Crystal; Symmetry; Method; Energy of formation [eV per atom]; measured
rocksalt lanthanum monosulphide; Fm-3m; MS2; -2.30; formation enthalpy = -109 kcal/mol, or -2.36 eV/atom (298 K)